DFT results

formula & space group & functional & calculated excess of the least direct gap over the band gap by DD-RSH-CAM [eV] \\
\hline
LaCuOSe & P4/nmm & DD-RSH-CAM with spin-orbit coupling & 0.00 \\
MgHfO$_3$ & R3c & DD-RSH-CAM with spin-orbit coupling & 0.00 \\
Bi$_3$SbO$_7$ & P-1 & DD-RSH-CAM with spin-orbit coupling & 0.07 \\
Bi2WO6 & Pca21 & DD-RSH-CAM with spin-orbit coupling & 0.02 \\